Q: What does r2SCAN+rVV10 give for the etch step (*N)2(*NH)SiCl + HF(g) → (*N)2SiClF···*NH2 (HF adding across the Si-N back bond (to *NH)) on β-Si3N4(0001) with 6.0 NH2 and 6.0 NH per nm² (1.50 nm² cell) (remark: charges from the smooth valence density)?
A: The QTAIM charge of the reacting Si atom in the transition state is 3.04 e, the QTAIM charge of the reacting N atom in the transition state is -1.91 e, the QTAIM charge of the reacting F atom in the transition state is -0.82 e and the QTAIM charge of the reacting H atom in the transition state is 0.57 e.

Q: What does r2SCAN+rVV10 give for the reaction O-SiCl3* + H2O → O-SiCl2(OH)* + HCl (co-reactant's ligand exchange; following O-H* + SiCl4 → O-SiCl3* + HCl; the grafted Si is bonded to one O of the surface) on SiO2(101) surface (α-cristobalite) bearing 4.9 OH/nm² as single silanols (1.63 nm² slab cell)?
A: The Bader charge of reacting Si (TS) is 3.17 e and the Bader charge of reacting Cl (TS) is -0.70 e.